Computed values

Q: What does GW (G0W0@PBE) give for Na2TiMoO6 (R3, no. 146)?
A: The computed minimum direct energy gap is 3.293 eV.

Task: estimate the AM05 result for ordered InP0.75As0.25 (Amm2, no. 38).
Answer: formation energy from the elements -0.22 eV atom⁻¹